| compound | symmetry | case | experiment | theory | result |
|---|---|---|---|---|---|
| ThPt4Si(11-22) surface | No. 191 | - | - | PBEsol | specific surface energy 1.5 J m⁻² |
| potassium auride | No. 194 | - | - | HSE06 with spin-orbit coupling | Eg (HSE06+SOC) 0.00 eV; E_inv (HSE06, negative for inverted bands) -1.99 eV; HSE06 topological band gap 0.00 eV |
| Na4NiPtO4 | Pmmm | temperature: 300 | - | Boltzmann equation in PET-MAD, on a structure that the potential relaxed and DFT didn't | MLIP-BTE fraction of phonon thermal conductivity arising from intermode tunneling at 300 K 2.12 %; Γ_4ph/Γ_total of heat-carrying modes (300 K, BTE, ML potential) 9.7 %; Λ50 at 300 K (phonon BTE, MLIP) 25.0 nm; a-axis lattice thermal conductivity at 300 K (BTE, machine-learned potential) 7.63 W/(m K); b-axis lattice thermal conductivity at 300 K (machine-learned interatomic potential, phonon BTE) 28.61 W/(m K); MLIP-based BTE lattice thermal conductivity along c at 300 K 2.79 W/(m K) |
| Fe2Pd | No. 71 | - | - | r2SCAN | ΔHf 0.0 eV/atom |
| ScGa | Pm-3m | - | - | r²SCAN+rVV10 | computed band gap Eg 0.0 eV |
| Be2PoSe | No. 122 | - | - | HSE06 | volume per atom 21 Å³/atom |
| Li4CuZnSi2 | No. 115 | - | - | r2SCAN | volume per atom 13 Å³/atom |
| SbNOF8 | No. 1 | - | - | r2SCAN | density 3.37 g/cm³; E_hull (compound itself excluded from the hull) 7 meV/atom; energy of cohesion 3.15 eV/atom |
| Li3CuS8 | No. 148 | - | - | r2SCAN | plasma energy (minimum over polarisation directions) 3.24 eV; ωp,mid/ωp,max (principal values) 1; solar absorptivity of a planar surface 55 %; visible light transmission (VLT) at 10 nm film thickness 88 %; −Re(ε)/Im(ε) at a wavelength of 633 nm 0.00; reflectance (633 nm) 7 % |
| BaZnBr4(111) surface | No. 52 | - | - | r2SCAN | specific surface energy 0.2 J m⁻² |
| aluminum monoselenide | No. 160 | - | - | r²SCAN+rVV10 | magnetic moment 0.0 μB/atom |
| ScZr4Os5 | P4/m | - | - | r2SCAN | compression modulus 211 GPa |
| TiMoH2S2 | Pmc21 | - | - | r²SCAN+rVV10 | volume per atom 12 Å³/atom |
| Cs6TlGaSb4 | P21/m | temperature: 300, mass of: Ga, mass: 204.4 | - | Boltzmann equation in r²SCAN, with Ga's mass set to 204.4 | average lattice thermal conductivity at 300 K (BTE, r2SCAN) with the atomic mass of one element changed 0.18 W/(m K); lattice thermal conductivity along the most conductive direction at 300 K (BTE, r2SCAN, atomic mass of one element changed) 0.21 W/(m K); minimum over directions of the lattice thermal conductivity κl at 300 K from r2SCAN Boltzmann transport with mass substitution on one element 0.12 W/(m K); κL,max/κL,min at 300 K (r²SCAN, BTE, mass of one element modified) 1.79; direction-averaged κL at 300 K without isotope scattering (r2SCAN phonon BTE, modified atomic mass for one element) 0.18 W/(m K); mean fractional linewidth ⟨Γ/ω⟩ at T = 300 K from the phonon BTE (r2SCAN, one element assigned a different mass) 7.70 % |
| gallium(III) oxide | No. 148 | - | Ga2O3 (β, monoclinic, C2/m): formation enthalpy -1089.1 kJ/mol | r2SCAN | ΔHf -2.0 eV/atom |
| SrNi2Ge(0001) surface | No. 194 | different surface termination, without spin polarization | - | PBEsol | specific surface energy 1.0 J m⁻² |